DFT results

Calculations on La2Mn2Al2C (C2/m) with BLYP yield a magnetic moment per atom of 0.58 μB/atom.
Calculations on MnFe5GeGa (Amm2) (uniaxial strain ε = +1% along [010]) with r2SCAN yield a magnetic moment per atom of 1.78 μB/atom.
With PBEsol, we obtain for CrNi7 (P4/mmm) a magnetic moment per atom of 0.00 μB/atom.
Calculations on CaCoF6 (R-3m) (keeping the BaCoF6 lattice) with TASK yield a magnetic moment per atom of 0.62 μB/atom.
With PBEsol, we obtain for L12 Fe3Ga (Pm-3m) (+1.5% uniaxial strain along [111]) a magnetic moment per atom of 1.72 μB/atom.
Calculations on SmCo2P2 (I4/mmm) with PBEsol yield a magnetic moment per atom of 1.35 μB/atom.
With PBEsol, we obtain for FeRh2Zn (P4/mmm) a magnetic moment per atom of 1.12 μB/atom.
Calculations on Ba2LaIrO6 (C2/m) (+0.5% biaxial strain in the (001) plane) with PBEsol yield a magnetic moment per atom of 0.20 μB/atom.
Calculations on Fe3Ni (Cmmm) with WC yield a magnetic moment per atom of 1.97 μB/atom.
With revTPSS, we obtain for Fe2InSe2 (I4/mmm) a magnetic moment per atom of 1.14 μB/atom.
Calculations on Ba2FeF6 (I4/mmm) (AFM, alternating (001) planes) with PBEsol yield a magnetic moment per atom of 0.00 μB/atom.
With BEEF-vdW, we obtain for TiFe2Cd (P4/mmm) (remark: doubtful) a magnetic moment per atom of 0.48 μB/atom.